| formula | space group | case | theory | remark | ⁷⁵As A-tensor principal value closest to zero [MHz] | ⁷⁵As A-tensor principal value (second largest in magnitude) [MHz] | principal HFCC A(⁷⁵As), greatest in magnitude [MHz] |
|---|---|---|---|---|---|---|---|
| zinc-blende GaAs | F-43m | Ga on As's site next to Ga on As's site, charge +1, spin 1/2, about Cs symmetry, nucleus: As with 4 Ga at 2.45 to 2.47 Å, 3.39 Å from the atom with the most spin, mean of 2 alike | HSE06 | the ground state is unsure; the isotropic part lacks core polarization; in a test radical the isotropic part was over 25% off the all-electron value | 23.3 | 25.7 | 93.0 |
| 4H-SiC | - | Si-site As next to C-site Cl (As_{Si}–Cl_{C}), 4H polytype, charge -1, spin 1/2, on the hexagonal site of C and the hexagonal site of Si, about C1 symmetry, nucleus: As with 3 C at 1.91 Å and 3 Si at 2.52 to 2.53 Å, part of the defect, 4.18 Å from the atom with the most spin | HSE06 | the isotropic part lacks core polarization; in a test radical the isotropic part was over 25% off the all-electron value | -0.96 | -1.02 | -1.09 |